DFT results

crystal  space group  functional  result
C38H30Cl2O2P2Ru  No. 2  r2SCAN+rVV10  average partial charge on ruthenium by Bader partitioning 0.82 e; average partial charge on hydrogen by Bader partitioning 0.06 e; average partial charge on carbon by Bader partitioning -0.07 e; average partial charge on phosphorus by Bader partitioning 1.86 e; average partial charge on oxygen by Bader partitioning -1.19 e; average partial charge on chlorine by Bader partitioning -0.60 e
MnS10Ta4  No. 160  r2SCAN+rVV10  average partial charge on manganese by Bader partitioning 1.22 e; average partial charge on tantalum by Bader partitioning 1.86 e; average partial charge on sulfur by Bader partitioning -0.87 e
HfPd5  No. 65  r²SCAN  average partial charge on hafnium by Bader partitioning 1.88 e; average partial charge on palladium by Bader partitioning -0.38 e
C4H6HgN8  I41/a  r2SCAN+rVV10  average partial charge on mercury by Bader partitioning 1.02 e; average partial charge on carbon by Bader partitioning 0.55 e; average partial charge on nitrogen by Bader partitioning -0.45 e; average partial charge on hydrogen by Bader partitioning 0.07 e
ScY  No. 62  r²SCAN  average partial charge on yttrium by Bader partitioning 0.46 e; average partial charge on scandium by Bader partitioning -0.46 e
Sb2Sc5Te2  No. 64  r²SCAN  average partial charge on scandium by Bader partitioning 1.40 e; average partial charge on antimony by Bader partitioning -1.85 e; average partial charge on tellurium by Bader partitioning -1.64 e
Ba2PrRuO6  C2/m  r²SCAN  average partial charge on barium by Bader partitioning 1.58 e; average partial charge on praseodymium by Bader partitioning 2.15 e; average partial charge on ruthenium by Bader partitioning 2.15 e; average partial charge on oxygen by Bader partitioning -1.24 e
Ga5Al  I4/mcm  r²SCAN  average partial charge on gallium by Bader partitioning -0.16 e; average partial charge on aluminum by Bader partitioning 0.79 e
Al4BaRu  No. 51  r²SCAN  average partial charge on barium by Bader partitioning 1.14 e; average partial charge on ruthenium by Bader partitioning -4.62 e; average partial charge on aluminum by Bader partitioning 0.87 e
CaPt2Y2  No. 127  r²SCAN  average partial charge on calcium by Bader partitioning 1.11 e; average partial charge on yttrium by Bader partitioning 1.64 e; average partial charge on platinum by Bader partitioning -2.20 e
CuHfKSSe2  No. 63  r²SCAN  average partial charge on potassium by Bader partitioning 0.83 e; average partial charge on copper by Bader partitioning 0.39 e; average partial charge on hafnium by Bader partitioning 2.14 e; average partial charge on selenium by Bader partitioning -1.09 e; average partial charge on sulfur by Bader partitioning -1.17 e
MgCoIn4  I4/mcm  r²SCAN  average partial charge on magnesium by Bader partitioning 1.54 e; average partial charge on cobalt by Bader partitioning -0.75 e; average partial charge on indium by Bader partitioning -0.20 e
Mo2Pt9Zn  No. 123  r²SCAN  average partial charge on molybdenum by Bader partitioning 1.26 e; average partial charge on platinum by Bader partitioning -0.36 e; average partial charge on zinc by Bader partitioning 0.75 e
Al2O5V  No. 63  r2SCAN+U  average partial charge on aluminum by Bader partitioning 2.59 e; average partial charge on vanadium by Bader partitioning 2.22 e; average partial charge on oxygen by Bader partitioning -1.48 e
Ce3PuRb3S8  No. 166  r2SCAN+rVV10  average partial charge on rubidium by Bader partitioning 0.81 e; average partial charge on cerium by Bader partitioning 1.93 e; average partial charge on plutonium by Bader partitioning 1.89 e; average partial charge on sulfur by Bader partitioning -1.27 e
Ba8Pd3Pt2  No. 12  r²SCAN  average partial charge on barium by Bader partitioning 0.99 e; average partial charge on palladium by Bader partitioning -1.50 e; average partial charge on platinum by Bader partitioning -1.69 e
Ga4O8Si  No. 12  r²SCAN  average partial charge on gallium by Bader partitioning 1.99 e; average partial charge on silicon by Bader partitioning 3.31 e; average partial charge on oxygen by Bader partitioning -1.41 e
Cs  No. 139  r²SCAN  average partial charge on cesium by Bader partitioning 0.02 e
GaPd12Y3  No. 123  r²SCAN  average partial charge on yttrium by Bader partitioning 1.73 e; average partial charge on palladium by Bader partitioning -0.49 e; average partial charge on gallium by Bader partitioning 0.67 e
Ba2SrMoO6  C2/m  r²SCAN  average partial charge on barium by Bader partitioning 1.60 e; average partial charge on strontium by Bader partitioning 1.58 e; average partial charge on molybdenum by Bader partitioning 2.89 e; average partial charge on oxygen by Bader partitioning -1.28 e
As2CaMn2  No. 139  r²SCAN  average partial charge on calcium by Bader partitioning 1.50 e; average partial charge on manganese by Bader partitioning 0.72 e; average partial charge on arsenic by Bader partitioning -1.47 e
CuHf2Ti  No. 123  r²SCAN  average partial charge on hafnium by Bader partitioning 0.30 e; average partial charge on titanium by Bader partitioning 0.59 e; average partial charge on copper by Bader partitioning -1.19 e
Ge2Sb2Y5  No. 64  r2SCAN+rVV10  average partial charge on yttrium by Bader partitioning 1.59 e; average partial charge on germanium by Bader partitioning -2.09 e; average partial charge on antimony by Bader partitioning -1.87 e
BiF6Zn  No. 163  r²SCAN  average partial charge on bismuth by Bader partitioning 2.57 e; average partial charge on zinc by Bader partitioning 1.59 e; average partial charge on fluorine by Bader partitioning -0.69 e
Br4Cs2Ra  No. 122  r2SCAN+rVV10  average partial charge on cesium by Bader partitioning 0.82 e; average partial charge on radium by Bader partitioning 1.61 e; average partial charge on bromine by Bader partitioning -0.81 e
Pd2Pt8Ga  C2/m  r²SCAN  average partial charge on palladium by Bader partitioning 0.12 e; average partial charge on platinum by Bader partitioning -0.16 e; average partial charge on gallium by Bader partitioning 1.05 e
Ca2GeNi2  No. 15  r²SCAN  average partial charge on calcium by Bader partitioning 1.30 e; average partial charge on nickel by Bader partitioning -0.86 e; average partial charge on germanium by Bader partitioning -0.88 e
C22H30MgN4O12  No. 2  r2SCAN+rVV10  average partial charge on nitrogen by Bader partitioning -1.35 e; average partial charge on hydrogen by Bader partitioning 0.28 e; average partial charge on magnesium by Bader partitioning 1.79 e; average partial charge on carbon by Bader partitioning 0.49 e; average partial charge on oxygen by Bader partitioning -1.29 e
BaRh5Sb3  Cmcm  r²SCAN  average partial charge on barium by Bader partitioning 1.33 e; average partial charge on rhodium by Bader partitioning -0.45 e; average partial charge on antimony by Bader partitioning 0.31 e
BaB2O4  R3c  r²SCAN  average partial charge on barium by Bader partitioning 1.68 e; average partial charge on boron by Bader partitioning 2.41 e; average partial charge on oxygen by Bader partitioning -1.62 e
CuAuO2  R-3m  r²SCAN  average partial charge on copper by Bader partitioning 1.39 e; average partial charge on gold by Bader partitioning 0.55 e; average partial charge on oxygen by Bader partitioning -0.97 e
SSeSn2  No. 31  r2SCAN+rVV10  average partial charge on tin by Bader partitioning 0.94 e; average partial charge on selenium by Bader partitioning -0.88 e; average partial charge on sulfur by Bader partitioning -1.01 e